Simulation summary

With RPBE, we obtain for BaPdF$_{4}$ [I4/mcm, tetragonal] (-1.5% biaxial strain in the (110) plane) a calculated smallest direct gap of 1.227 eV.
Calculations on TeCrO₆ [No. 6] (constrained to the WCrO₆ lattice) with HSEsol yield a calculated smallest direct gap of 2.227 eV.